r2SCAN predicts that RhIrAl2 in P4/mmm has a density of 10.90 g/cm³, an energy above competing phases of -4 meV/atom, a cohesive energy of 6.04 eV/atom and a states at Fermi level of 0.26 per eV per atom.